{"compound": "wurtzite AlN containing 8.33 at.% lanthanum relative to total cations", "system": "(0001) film, biaxial strain ε = 0%, one quasi-random cation arrangement in an Al44La4N48 cell", "method": "r2SCAN+rVV10", "theoretical density [g/cm³]": 3.761, "effective polar phonon frequency for E ⊥ c [cm⁻¹]": 590, "effective polar phonon frequency along c [cm⁻¹]": 532}
{"compound": "reaction 3/2 RhSi(s) + Rh(C2H4)2Cp(g) → 1/2 Rh5Si3(s) + 23/4 C(s) + 13/4 CH4(g)", "method": "RPBE//rev-vdW-DF2", "remark": "this method missed its lab check, putting depositions too far uphill", "electronic energy of reaction [eV]": -4.54, "free energy of reaction, ΔG_r, at 200 °C and a partial pressure of 1 bar for each gas [eV]": -5.87, "free energy of reaction, ΔG_r, at 300 °C and a partial pressure of 1 bar for each gas [eV]": -6.13, "free energy of reaction, ΔG_r, at 400 °C and a partial pressure of 1 bar for each gas [eV]": -6.37}
{"compound": "free-standing SnO monolayer with Ag at the Sn site", "method": "HSE06 hybrid DFT", "stable charge state at midgap Fermi level [e]": -1, "maximum stable charge state [e]": 1, "lower limit of the stable charge-state range [e]": -1}
{"compound": "Pt5ZnAs", "space_group": "#123", "system": "r2SCAN lattice parameters and atomic positions", "method": "HSE06 + Boltzmann transport with a constant mean free path", "remark": "the same calculation in r2SCAN missed its lab check", "Hall carrier concentration n_H at 295 K (from the magnitude of the mean R_H) [×10²² cm⁻³]": 1.32, "Hall mobility per nm of mean free path at 295 K [cm²/(V s)]": 3.03}
{"compound": "α-cristobalite SiO2(101) surface with 4.9 single silanol groups per nm²", "system": "C atom (in C4H10Al; bonded to 3 H and C; 2.7 Å above the adsorbate-free surface's top heavy atom) of the adsorbed product of the step O-H* + AlEt3 → O-AlEt2* + C2H6, surface concentration Γ = 0.61 nm⁻²", "method": "HSE06 ΔSCF on r2SCAN+rVV10 geometries", "remark": "its lab check passed, but had no case like this; the product may have lower forms", "C 1s core-level binding energy (CLBE, from the surface's pre-adsorption vacuum level, aligned to one measured peak) [eV]": 289.93}
{"compound": "bare Ru(0001)", "system": "band of the rock of CH3 bonded to Ru and Si (the 2nd highest in wavenumber of 3 such; one mode per cell) at the reacting site before the step Cl* + SiMe3* → SiMe3Cl (earlier: SiMe3Cl dissociates at its bond to Cl), 1.0 nm² cell", "method": "rev-vdW-DF2", "remark": "such values missed their lab check in r2SCAN+rVV10", "band position (harmonic approximation) [cm⁻¹]": 754}
{"compound": "cleavage of chlorine from surface-bound Al(CH3)ClF, with Al(CH3)F and Cl both staying adsorbed, on Al3Ti(110) terminated by aluminum", "method": "optB88-vdW//rev-vdW-DF2", "remark": "the same calculation in rev-vdW-DF2 missed its lab check; the top lies below the separated reactants or products", "activation barrier relative to the adsorbed reactant [eV]": 0.24, "energy of the activated complex relative to the reactant in the gas phase [eV]": -1.57}
{"compound": "H-covered Si(001)-2×1, with one P atom in the nearest like top site that isn't bonded to the site", "system": "reaction H* + H* → H2(g) (recombinative desorption) at the two atoms of one dimer (Si-H and Si-H), no H on P, 2.36 nm² surface cell", "method": "rev-vdW-DF2//r2SCAN+rVV10", "remark": "r2SCAN+rVV10 missed its lab check on barriers", "reaction barrier [eV]": 2.51, "E_a,rev (from adsorbed products) [eV]": 0.62}
{"compound": "Cl at the coincidence interface of Cu(111) with Ta-terminated rock-salt TaN(111)", "system": "one solute atom per 0.72 nm², matched at 13:9 surface cells, rotated by 13.9°, TaN strained by -2.3% and -2.3%", "method": "RPBE", "remark": "the same calculation in r2SCAN missed its lab check; an idealized interface, with no sites tried inside the TaN; the partner has distorted; the conductor would break within itself first", "Rice-Wang change in work of separation per solute atom, solute on the Cu fracture surface (negative if embrittling) [eV]": -2.99}
{"compound": "bare Co(0001)", "system": "ordered monolayer of the phosphonic acid C11H23O3P (R-PO(OH)2 → RPO3H* + ½ H2, R = undec-10-enyl), 3.17 molecules per nm², 1 per cell", "method": "BEEF-vdW on rev-vdW-DF2 geometries", "remark": "not checked against measurements; uncertain by about 0.2 μB", "spin moment change Δm_s of the FM slab on coating [μB per molecule]": 0.1}
{"compound": "AlCl3 adsorbed on hydroxylated monoclinic HfO2(001), with 7.6 bridging OH per nm²", "system": "coverage 0.95 per nm², reacted: split into AlCl2 (on Hf and O) and Cl (on Hf), 1 Al-Cl bond opened", "method": "ωB97M-V//r2SCAN+rVV10", "remark": "not checked against measurements; counts from the monomer, though the vapour can be largely dimers; other products may be lower", "reactive adsorption energy relative to the gas-phase molecule (negative = exothermic) [eV]": -3.43}
{"compound": "amorphous Si3N4 with 4.3 NH2 and 4.3 NH per nm²", "system": "(1,3-cyclohexadiene)(p-cymene)ruthenium adsorbed, 1.16 nm² cell, gas at 10 Pa", "method": "transition-state theory on ωB97M-V//r2SCAN+rVV10", "remark": "not checked against measurements; one patch of a glass that a learned potential made; the slab has a lower form", "lg θ_eq for molecular adsorption at 250 °C, with no reactions considered": -4.0}
{"compound": "H at an interstitial site in amorphous InGaZnO4 formed by cooling at 270 K/ps", "system": "168-atom cell, configuration 3, Fermi energy at the conduction band edge, ½H2 reference", "method": "HSE06 (relaxed in HSE06)", "remark": "a learned potential made the glass; not checked against measurements; includes a lasting rearrangement of the glass", "E_form at the most stable site (OH beside 2 trapped e⁻, q = -1) [eV]": -0.08}
{"compound": "single gas-phase pair of neutral Si and Y atoms", "system": "collision: head-on, energy: CM frame, electronic state: lowest found", "method": "scalar-relativistic PBE0", "remark": "not checked against measurements", "distance of closest approach at 1 eV [angstrom]": 1.868, "distance of closest approach at 3 eV [angstrom]": 1.762, "distance of closest approach at 10 eV [angstrom]": 1.552, "distance of closest approach at 30 eV [angstrom]": 1.311, "distance of closest approach at 100 eV [angstrom]": 1.029, "distance of closest approach at 300 eV [angstrom]": 0.752}
{"compound": "short-circuited Fe/BaTiO3/Fe heterostructure (tetragonal P4mm film, all layers (001)-oriented)", "system": "17 cation planes thick, ending in TiO2, bcc Fe strained to fit the film, abrupt single-domain model, at the interface that the polarization points away from", "method": "r2SCAN+rVV10", "remark": "not checked against measurements", "out-of-plane separation Δz between the film's outermost cations and the electrode's terminating plane [angstrom]": 2.08, "intralayer buckling of the electrode's 1st layer [angstrom]": 0.00, "Q_Bader/A of the electrode's nearer half [e/nm²]": 2.65, "mean magnetic moment in the electrode's first plane [μB]": 2.97, "average atoms-in-molecules (AIM) charge q(O) of the film's outermost oxygen [e]": -1.26, "signed distance from the film's outermost cation plane to its outermost oxygen atom (outward positive) [angstrom]": 0.15}
{"compound": "amorphous Ga2O3", "system": "O atom (neighbours Ga at 1.88 Å (which has 4 O), Ga at 1.88 Å (4 O), Ga at 1.97 Å (4 O); 2.52 Å from the defect) at an O vacancy holding one H (charge +1; as H on metal; the missing O was bonded to 3 Ga; nearest metals Ga at 1.7 Å, Ga at 1.9 Å, Ga at 2.5 Å, Ga at 3.1 Å and Ga at 3.5 Å)", "method": "r2SCAN meta-GGA", "remark": "such values missed their lab check; a learned potential made the glass", "¹⁷O quadrupole coupling C_Q (eQV_zz/h) [MHz]": 6.88, "quadrupolar asymmetry": 0.26}